Computed values

Compound  Symmetry  System  Theory  Remark  Result
Sc-O cleavage reaction in the wet etch of Sc silicate by aqueous OH⁻ (model cluster Sc(OH)2(H2O)-OSi(OH)3)  -  hydrolysis in 1 M etchant with 3 extra explicit solvent waters  ωB97M-V/SMD//B3LYP-D4  this method missed its lab check; includes the metal's uptake of water; the metal may hold too few waters; forms with a further bridge, which can be much lower, were left out  ΔE_elec of the reactant complex vs. separated reactants -151.9 kJ/mol; TS electronic energy relative to free reactants (Sc-O bond breaking) -119.7 kJ/mol; electronic energy of the post-reaction complex with respect to the separated reactants -135.6 kJ/mol
monoclinic HfO2  P21/c  interstitial As, charge +3, no free-carrier scattering, 1e20 defects/cm³  PBEsol (partly with r²SCAN force constants) + T-matrix and Boltzmann transport  the same calculation in r2SCAN missed its lab check on dopants that give free carriers; the defect's scattering is probably a little low; the host's anharmonic force constants fit less well than usual  avg. phonon-defect scattering rate (ΔIFC only, f = 1.5 THz) 8.1 ns⁻¹; avg. phonon-defect scattering rate (ΔIFC only, f = 2 THz) 34 ns⁻¹; avg. phonon-defect scattering rate (ΔIFC only, f = 3 THz) 120 ns⁻¹; avg. phonon-defect scattering rate (ΔIFC only, f = 4 THz) 150 ns⁻¹; avg. phonon-defect scattering rate (ΔIFC only, f = 6 THz) 160 ns⁻¹; avg. phonon-defect scattering rate (ΔIFC only, f = 8 THz) 190 ns⁻¹
4H-silicon carbide  -  Al_Si-Cl_C pair, 4H polytype, charge 0, on the Si site with 4 C at 1.89 to 1.90 Å and the C site with 4 Si at 1.88 to 1.90 Å, atom: Si with 3 C at 1.85 Å and 3 Si at 2.48 to 2.50 Å, 2.6 Å from the defect  HSE06 ΔSCF on r²SCAN geometries  such values missed their lab check; the frozen core may make Si's shifts 10 to 20% too large  silicon 2p core-electron binding energy minus its value at the same site in the defect-free lattice -1.23 eV; ΔEB(Si 2p) relative to the perfect-crystal Si site average -1.25 eV
AlAs (F-43m) with S on 1.56% of the As sites (3.4×10²⁰ cm⁻³)  -  periodic array of neutral dopants, at the undoped r2SCAN lattice, no spin-orbit coupling  LAK on r²SCAN geometries  not checked against measurements  doping-induced valence band edge shift (aligned at the host cores) -0.022 eV; Bloch character retained by the valence band edge 97 %; S share of the VB edge 0.3 %; host-core-aligned shift of the conduction band minimum (CBM) with doping -0.030 eV; unfolded spectral weight of the conduction band minimum 97 %; S character of the CBM 2.3 %
Mg interstitial in a-TiB2  -  largest interstitial voids as initial sites, relaxed, arithmetic mean over sites  r²SCAN  a learned potential made the glass  electrons lost by Mg at the lowest-barrier hop's transition state (Bader analysis) 1.52 e; atoms-in-molecules (AIM) volume of Mg at the saddle of the easiest diffusion jump 5.0 Å^3; magnetic moment on Mg at the transition state for the lowest-energy-barrier hop 0 Bohr magnetons; dNN(Mg) at the saddle point of the lowest-barrier hop 2.14 Å
gaseous HOI  -  name: hypoiodous acid  binary-encounter-Bethe (BEB) theory on G0W0 levels//ωB97X-D3(BJ)  not checked against measurements  electron ionization (EI) cross-section peak energy 67 eV
free-standing Hf0.5Zr0.5O2 slab (parent phase: antipolar orthorhombic Pbca, orientation: (211), cation layers: 5)  -  hkl for a, b, c = 10.0, 5.2, 5.1 Å, Hf and Zr on alternating planes, lateral lattice relaxed, per-area values on the as-cut area, no adsorbates  r²SCAN+rVV10  not checked against measurements  algebraically smaller principal in-plane strain from the bulk lattice, tensile positive -1.33 %; in-plane ε_max relative to the bulk lattice parameters, tensile positive -1.17 %; energy gain on in-plane lattice relaxation 13.4 meV per cation
α-cristobalite SiO2(101) with 4.9 single silanols per nm²  -  etch step (*O)SiF3 + HF(g) + NH3(g) → *OH + NH3(g) + SiF4(g) (HF breaking the last Si-O back bond, with NH3 as the proton's relay; once the site has reacted with 2 HF), 1.63 nm² cell  HSE06-D3(BJ)//r²SCAN+rVV10  r2SCAN+rVV10 missed its lab check on barriers; a higher saddle may lie on the way; a lower path may exist  energy barrier from the adsorbed state 0.97 eV; transition-state energy vs. reactants at infinite separation -0.77 eV; reverse activation energy from an intermediate 0.52 eV; overall energy barrier, desorption included (largest energy rise from any state to any later state) 1.67 eV
zinc-blende SiGe  F-43m  Fe_Si center, an ordered alloy, charge 0, spin 2, about C3v symmetry, nucleus: Si with 4 Ge at 2.39 to 2.40 Å, 7.86 Å from the atom with the most spin, mean of 6 alike  PBEsol on HSE06 geometries  not a gapped ground state in this method; the isotropic part lacks core polarization  isotropic HFCC of ²⁹Si -1.46 MHz; A_dip(²⁹Si) (A∥ = A_iso + 2A_dip) -0.39 MHz
zinc blende GaN with P on 2.08% of the anion sites  -  stress-free, Ga48PN47 cell  HSE06 on r²SCAN+rVV10 geometries  this method missed its lab check  calculated energy band gap (counting any defect levels) 2.83 eV
initially bare GaN(10-10), after adsorbing 2.0 HBr per nm²  -  0.99 nm² cell  r²SCAN+rVV10  -  average Bader charge, before surface modification, on surface Ga atoms that receive 1 added Br 1.55 e; mean QTAIM (Bader) atomic charge of surface Ga in the modified surface, 1 added Br attached 1.63 e; mean d(Ga–N) of intact back bonds, pre-modification, surface Ga receiving 1 added Br 1.867 Å; average length of the unbroken Ga–N back bonds after surface modification, for surface Ga atoms with 1 added Br attached 1.935 Å
AuAl  P21/m  interstitial O next to a vacancy of Al, vacancy on the 2e Al site whose nearest neighbor is Au at 2.61 Å, cell with β = 92°  r²SCAN  not checked against measurements; a lower pair with a displaced host atom isn't counted; only metastable, as the same atoms are lower as a pair  formation energy above that of the most favorable O site, at the Au-rich extreme where the formation energy of a native defect falls to zero 1.25 eV; formation energy above that of the most favorable O site, at the Al-rich extreme where the formation energy of a native defect falls to zero 3.18 eV; E_f − E_f,min for O sites at mid-range chemical potentials 2.21 eV
carbon  Fd-3m  Al_C-V_C pair, charge 0, spin 1/2, about Cs symmetry, nucleus: C with 3 C at 1.50 to 1.52 Å and 1 Al at 2.02 Å, 3.0 Å from the atom with the most spin, mean of 2 alike  r²SCAN on HSE06 geometries  in a test radical the isotropic part was over 25% off the all-electron value  isotropic ¹³C hyperfine coupling constant 9.33 MHz; dipolar ¹³C hyperfine coupling constant T (A∥ = a_iso + 2T) 3.25 MHz
NiAl(110) at a terrace Br density of 4.3 per nm²  -  etch step *NiBr + *Br → NiBr2(g) (the Ni is an adatom, and takes Br from the terrace), 0.92 nm² supercell  r²SCAN+rVV10  not checked against measurements; a structure isn't fully relaxed; the open-shell product is less sure  desorption energy of the gaseous reaction product 2.74 eV
amorphous InGaZnO_x (In/Ga/Zn molar ratio 3/1/2)  -  Zn atom (bonded to 4 O; 3.67 Å from the defect) at an O vacancy holding one H (charge -1; as H on metal; the missing O was bonded to 3 In; nearest metals In at 1.9 Å, In at 2.2 Å, In at 2.2 Å, Zn at 3.5 Å and Zn at 3.5 Å)  r²SCAN  such values missed their lab check; a learned potential made the glass; it may ionize in a larger cell; metals trap two of the electrons, and in HSE06 such forms are almost never as stable as charge +1; includes a lasting rearrangement of the glass  C_Q(⁶⁷Zn) -17.4 MHz; ηQ 0.54
gallium phosphide  -  Mn_Ga center, spin-polarized, total moment 4 μB at charge state 0 and 5 μB at charge state -1  DD-r²SCAN  from an extrapolated curve; such barriers missed their lab check, and real ones can be far lower  Eb,p (classical, CC diagram, q = -1 before capture) 0.29 eV